Within r²SCAN+rVV10, IrScCaO₆ (space group P2₁, no. 4) is found to have a volume of 13 Å³ per atom. CrCo4Al3 (space group Im-3m) was studied in PBE, where its volume equals 12 Å³ per atom. NbAlCa₂O₆ (space group I4/m, no. 87) was studied in r²SCANh, where its volume equals 11 Å³ per atom. RbCaO₇ (space group Pm, no. 6) was studied in r2SCAN, where its volume equals 16 Å³ per atom. BaRh2Ga (space group Pmmn) was studied in r²SCAN+rVV10, where its volume equals 23 Å³ per atom. CaSrCs₂H₆ (space group Fm3̄m, no. 225) was studied in r2SCAN, where its volume equals 21 Å³ per atom. Within PBE, Ta₂Hf₃Fe₂O₁₃ (space group Cm, no. 8) is found to have a volume of 14 Å³ per atom. Within r2SCAN, GeV₅O₁₂ (space group Cmmm, no. 65) is found to have a volume of 10 Å³ per atom.